compound & symmetry & case & functional & remark & result & experiment \\
\hline
Au$_{2}$Li & P-3m1 & - & PET-OMAD-S (machine-learned potential) & - & frequency of the lowest Γ-point optical mode (negative values denote imaginary frequencies) 18.00 1/cm & - \\
indium monotelluride & I4/mcm & ε$_{biax}$ = +2% in the (001) plane & DFT (PBEsol) & - & strain energy 3.532 meV per atom; mean in-plane normal stress in the tension-positive convention 0.893 GPa & - \\
barium tungstate & I4$_{1}$/a & P = 6 GPa & HSEsol & - & theoretical energy band gap 6.26 eV & - \\
NiCu & P-6m2 & - & PET-OMat-S (machine-learned potential) & - & mean atomic volume 11.2 Å³ per atom & - \\
TaWN2 & P-6 & - & DFT (PBE) & - & density of states N(E) averaged over approximately E$_{F}$ ± 0.4 eV 0.472 states/eV per atom & - \\
CaSrAl7Ge & P4mm & - & PET-OMat-S (machine-learned potential) & - & mean atomic volume 21.6 Å³ per atom & - \\
Bi$_{2}$Ge$_{2}$SeTe$_{4}$ & Cm & ε$_{biax}$ = +1% in the (001) plane & r2SCAN meta-GGA & doubtful: the k-points may have missed a band edge, or a crossing of bands & theoretical energy band gap 0.39 eV & - \\
CuH$_{2}$NaTe$_{2}$ & Pccm & - & DFT (PBE) & - & density 3.752 g/cc; mean NN distance 2.013 Å; cell parameter a 6.467 Å; unit-cell parameter b 6.680 Å; c-axis length 7.044 Å; avg. 1NN shell distance (Te site) 1.711 Å & - \\
AsIn$_{8}$P$_{7}$ & Fmm2 & - & PET-OMat-S (machine-learned potential) & - & mean atomic volume 26.8 Å³ per atom & - \\
CSi$_{7}$ & R3 & biaxially strained by +1.6% in the (0001) plane, cell otherwise fixed & DFT (PBEsol) & - & density of states N(E) averaged over approximately E$_{F}$ ± 0.2 eV 0.137 states/eV per atom; strain energy 5.847 meV per atom; mean in-plane normal stress in the tension-positive convention 3.721 GPa & - \\
ReTe2 & Pa-3 & - & rVV10 & - & magnetization M 0.26 μB/atom & - \\
Mo$_{3}$O$_{8}$W & P-6m2 & [1-100] axis strained uniaxially by -2% & rev-vdW-DF2 & - & average strain perpendicular to the loading direction 0.531 % & - \\
Al$_{2}$CaGe$_{2}$ & P-3m1 & keeping the YAl$_{2}$Ge$_{2}$ lattice & DFT (PBEsol) & - & mean NN distance 2.626 Å; mean distance between the calcium site and the 6 closest atoms 2.941 Å & - \\
O$_{8}$Ti$_{3}$Zr & C222 & [001] axis strained uniaxially by -1.6% & DFT (PBE) & - & cell parameter a 5.485 Å; unit-cell parameter b 10.07 Å; c-axis length 5.368 Å; density 4.061 g/cc; mean NN distance 1.951 Å; shortest center-to-vertex distance in the Ti coordination polyhedron 1.923 Å & - \\
MoSe$_{4}$W & - & nanosheet, uniaxial strain of +3.6% in the sheet plane, transverse to the shortest primitive vector & LAK & - & VBM depth below vacuum 5.41 eV & - \\
Cd2BeS2Se & Imm2 & - & DFT (PBEsol) & - & orientationally averaged effective hole mass (harmonic average) 0.326 m0; shear modulus (VRH average) 24.89 GPa; Young's modulus (Voigt–Reuss–Hill average) 66.36 GPa; Poisson's ratio (Voigt–Reuss–Hill average) 0.333; polycrystalline longitudinal sound velocity 4.554 km s⁻¹ & - \\
Co$_{2}$Mn$_{3}$Ni$_{7}$ & P2/m & - & MACE-MPA-0 (machine-learned potential) & - & E$_{form}$ -0.08 eV atom⁻¹ & - \\
SSeZn$_{2}$ & P-4m2 & biaxially strained by +1.5% in the (001) plane, cell otherwise fixed & CHGNet 0.3.0+D3(BJ) (machine-learned potential) & - & strain energy 4.566 meV per atom; mean in-plane normal stress in the tension-positive convention 2.047 GPa & - \\
Ge$_{2}$TiW & Pmm2 & - & DFT (PBE) & - & density of states N(E) averaged over approximately E$_{F}$ ± 0.2 eV 0.430 states/eV per atom; Fermi-surface average of v$_{F}$ 5.581 10⁵ m/s & - \\
S$_{5}$SbTa & I4mm & - & SevenNet-l3i5 (machine-learned potential) & without LO-TO splitting & ω$_{max}$(Γ) 499 1/cm & - \\
AgAsLi$_{2}$ & Cmcm & keeping the Li$_{2}$AgSb lattice & DFT (PBE) & - & average electron effective mass 0.19 m0 & - \\
TlBiCl4 & Cmmm & - & HSE06@PBE & - & theoretical minimum vertical band gap 2.370 eV & - \\
zinc-blende aluminum antimonide & - & - & GW (G0W0@LDA) & - & theoretical energy band gap 1.65 eV & band gap 1.6 eV (300 K) \\
Ba$_{2}$Sb & Pnma & - & PET-OMAD-S (machine-learned potential) & - & E$_{form}$ -0.82 eV atom⁻¹ & - \\